DFT results

## AlTiSiN in P63mc, (10-10) surface, 9.8 Å film
LDA results
remark: doubtful: it includes the strain energy of another functional's geometry
surface formation energy: 1.48 J m-2

## Pb3Sn2Se5 in Immm, (010) surface, 9.1 Å film
PBEsol results
surface formation energy: 0.28 J m-2